Computed values

C15 TiCo2, Ge substituting for Ti (GeTi), 12.5% Ge substitution by HSE -> electronic DOS in a window of about ±0.4 eV centered on the Fermi energy 0.493 states/eV per atom, spin polarization near the Fermi level -5.76 %, M_tot per cell 17.57 μB, largest atomic spin magnetic moment 1.915 μB
Pd3Au8 intermetallic (C2/m), Hg substituting for Au (HgAu) (site 3 of 4), substituted fraction x = 1/24 by GGA-PBEsol -> electronic DOS in a window of about ±0.4 eV centered on the Fermi energy 0.323 states/eV per atom
Ba2Ag intermetallic (P31m), neutral Ba monovacancy (VBa) (4-fold site), 27-atom host supercell by r²SCAN -> electronic DOS in a window of about ±0.4 eV centered on the Fermi energy 1.054 states/eV per atom
tantalum niobium antimonide Ta2NbSb (P42/mmc), Ti substituting for Nb (TiNb), substituted fraction x = 1/8 by HSE -> electronic DOS in a window of about ±0.4 eV centered on the Fermi energy 0.461 states/eV per atom
edgarite (Nb3FeS6), Cr substituting for Fe (CrFe), substituted fraction x = 1/4 by GGA-PBEsol -> electronic DOS in a window of about ±0.4 eV centered on the Fermi energy 0.352 states/eV per atom, spin polarization near the Fermi level 11.68 %, M_tot per cell 5.288 μB, largest atomic spin magnetic moment 2.491 μB
Co3Ni intermetallic (P63/mmc), neutral Ni monovacancy (VNi), 24-atom host supercell by vdW-DF2 -> electronic DOS in a window of about ±0.4 eV centered on the Fermi energy 0.978 states/eV per atom, spin polarization near the Fermi level -54.79 %, M_tot per cell 31.66 μB, largest atomic spin magnetic moment 1.645 μB
rock salt zirconium nitride (Fm-3m), Pt substituting for Zr (PtZr), substituted fraction x = 1/27 by r2SCAN+D3(BJ)-ATM -> electronic DOS in a window of about ±0.4 eV centered on the Fermi energy 0.279 states/eV per atom
zirconium titanium niobium nitride Zr2Ti3NbN6 (Pmm2), neutral N monovacancy (VN) (site 6 of 6), 48-atom host supercell by HSE -> electronic DOS in a window of about ±0.4 eV centered on the Fermi energy 0.336 states/eV per atom